| formula | system | method | remark | result |
|---|---|---|---|---|
| TiBr₄→SiH₄→H₂ thermal ALD of TiSi₂ on Si/Ti-terminated C54 TiSi₂(131) (a < b < c) | doses: 10 Pa for 2 s then 100 Pa for 10 s then 100 Pa for 10 s, with 5 s purges | a mean-field microkinetic model on RPBE//rev-vdW-DF2 (worse than guessing on published processes) | this model missed its lab check; some by-products' volatility is assumed; saturation is unsure, as dense layers rebuild the surface; no growth of TiSi2; that may be false, as this functional puts deposition too far uphill | net growth per cycle of silicon at a deposition temperature of 100 °C 0.00 atoms/nm²; net growth per cycle of titanium at a deposition temperature of 100 °C 0.00 atoms/nm²; net growth per cycle of silicon at a deposition temperature of 200 °C 0.00 atoms/nm²; net growth per cycle of titanium at a deposition temperature of 200 °C 0.00 atoms/nm² |
| thermal ALD of ZrSi2 on Si-terminated ZrSi2(021) (axes c < a < b) from Zr(N(CH3)2)4, then Si2Cl6, then H2 | doses: 10 Pa for 2 s then 100 Pa for 10 s then 100 Pa for 10 s, with 5 s purges | a mean-field microkinetic model on optB88-vdW//rev-vdW-DF2 (worse than guessing on published processes) | this model missed its lab check; growth from the precursor alone may be false; the model has no sink for the precursor's carbon, so any that stays limits growth; self-limited growth, off the film's composition, with solid ZrC favoured; the precursor alone deposits more if its residues can form a compound; growth that counts as self-limited may still rise with the dose | net growth per cycle of silicon at a deposition temperature of 400 °C 0.00 atoms/nm²; net growth per cycle of zirconium at a deposition temperature of 400 °C 12 atoms/nm² |
| thermal ALD of Ti5Si3 on Si/Ti-terminated Ti5Si3(0001) from Ti(CH3CH(CH3)O)4, then Si2Cl6, then H2 | doses: 10 Pa for 2 s then 100 Pa for 10 s then 100 Pa for 10 s, with 5 s purges | a mean-field microkinetic model on r2SCAN+rVV10//rev-vdW-DF2 (worse than guessing on published processes) | this model missed its lab check; the model has no sink for the precursor's carbon, so any that stays limits growth; some by-products' volatility is assumed; etching, with solid SiO2 favoured; that may be false, as this functional puts deposition too far uphill | net growth per cycle of silicon at a deposition temperature of 400 °C -0.43 atoms/nm²; net growth per cycle of titanium at a deposition temperature of 400 °C -0.72 atoms/nm² |